At the HSE06 ΔSCF on r2SCAN+rVV10 geometries level, an N atom (bonded to 2 C and Si, and to Hf of the surface) of intact adsorbed SiH3(NMe2) on am-HfO2 with a surface OH concentration of 6.7 per nm² (adsorbed at a surface density of 0.84 × 10¹⁴ per cm²) (remark: its lab check passed, but had no case like this; one small patch, and a learned potential made the glass) shows a core-level N 1s binding energy (from the vacuum level of the adsorbate-free surface, calibrated to one measured line) of 403.96 eV.